DFT results

r2SCAN gives an O atom (bonded to 2 In and 1 Ga; 3.26 Å from the defect) at an O vacancy holding one H (charge +1; as H on metal; the missing O was bonded to 2 In and 2 Zn; nearest metals Zn at 1.7 Å, Zn at 2.0 Å, In at 2.1 Å, In at 3.0 Å and In at 3.5 Å) in InGaZnO$_4$ (amorphous, quench rate = 270 K/ps) (remark: such values missed their lab check; a learned potential made the glass) a quadrupole coupling C_Q of ¹⁷O of 4.75 MHz and a field-gradient asymmetry η of 0.33.